DFT results

crystal	symmetry	system	method	static relative permittivity
orthorhombic ordered Ga<sub>0.5</sub>Al<sub>0.5</sub>P	Pmm2	-	r2SCAN+D3(BJ)-ATM	10
monoclinic PdSeO<sub>4</sub>	C2/c	+2.4% uniaxial strain along [100]	GGA-PBEsol	6
triclinic CaZrSiGeO<sub>7</sub>	P1	-	GGA-PBEsol	11
monoclinic KNa<sub>2</sub>POS<sub>3</sub>	Cm	+3% biaxial strain in the (001) plane	GGA-PBEsol	9
NaSrInF6	P312	-	GGA-PBEsol	7
monoclinic CaTeF<sub>6</sub>	C2/m	-	GGA-PBEsol	7
monoclinic Mg<sub>6</sub>SSe<sub>2</sub>Te<sub>3</sub>	Pm	-	r²SCAN	7
trigonal RaSr<sub>2</sub>Se<sub>3</sub>	P-3m1	-	r²SCAN	11